First-principles data

## La2ScCrS6 in P21/c, no. 14
r²SCAN results
hydrostatic pressure coefficient of the energy gap: 7.6 meV/GPa
calculated volumetric deformation potential of the energy gap: -0.62 eV
calculated logarithmic volume derivative of the minimum direct bandgap: -0.62 eV
relative change in magnetic moment per unit volumetric strain, (dM/M)/(dV/V): 0.32
bulk modulus B: 82.3 GPa

## Pr2OSe2 in P21/c, no. 14
r²SCAN results
remark: 4f levels left out
hydrostatic pressure coefficient of the energy gap: -15.0 meV/GPa
calculated volumetric deformation potential of the energy gap: 1.15 eV
calculated logarithmic volume derivative of the minimum direct bandgap: 1.56 eV
bulk modulus B: 76.7 GPa

## Na2Pt(OH)6 in P-3, no. 147
r²SCAN+rVV10 results
hydrostatic pressure coefficient of the energy gap: -19.3 meV/GPa
calculated volumetric deformation potential of the energy gap: 0.74 eV
calculated logarithmic volume derivative of the minimum direct bandgap: 0.65 eV
bulk modulus B: 38.2 GPa

## CaSe2 in I4/mcm, no. 140
r²SCAN results
hydrostatic pressure coefficient of the energy gap: -10.5 meV/GPa
calculated volumetric deformation potential of the energy gap: 0.52 eV
calculated logarithmic volume derivative of the minimum direct bandgap: -0.65 eV
bulk modulus B: 49.9 GPa

## Ba2GaSbS5 in Cmc21, no. 36
r²SCAN+rVV10 results
hydrostatic pressure coefficient of the energy gap: -35.5 meV/GPa
calculated volumetric deformation potential of the energy gap: 1.66 eV
calculated logarithmic volume derivative of the minimum direct bandgap: 0.66 eV
bulk modulus B: 46.6 GPa

## Sr3Ga2(SeO3)6 in R-3c, no. 167
r²SCAN results
hydrostatic pressure coefficient of the energy gap: -22.6 meV/GPa
calculated volumetric deformation potential of the energy gap: 1.22 eV
calculated logarithmic volume derivative of the minimum direct bandgap: 0.69 eV
bulk modulus B: 54.0 GPa

## (H3O)F in Pnma, no. 62
r²SCAN+rVV10 results
hydrostatic pressure coefficient of the energy gap: 113 meV/GPa
calculated volumetric deformation potential of the energy gap: -1.81 eV
calculated logarithmic volume derivative of the minimum direct bandgap: -1.76 eV
bulk modulus B: 16.1 GPa

## C4H10BaN8O6 in P-1
r²SCAN+rVV10 results
hydrostatic pressure coefficient of the energy gap: 30.0 meV/GPa
calculated volumetric deformation potential of the energy gap: -0.64 eV
calculated logarithmic volume derivative of the minimum direct bandgap: -0.65 eV
bulk modulus B: 21.2 GPa